First-principles data

A Lu–La defect pair (Lu_Hf–La_Hf) in monoclinic hafnium(IV) oxide in P21/c was studied in HSE06 hybrid DFT (remark: the host may rearrange around La_Hf–Lu_Hf(0)), where its binding energy (positive if they attract) (La_Hf(0) + Lu_Hf(0) → La_Hf–Lu_Hf(0)) equals 0.96 eV.